{"formula": "ScZr2NbFe8", "sg": "R3m", "case": "(11-23) surface", "xc": "r2SCAN+rVV10", "surface energy [J/m2]": 2.8}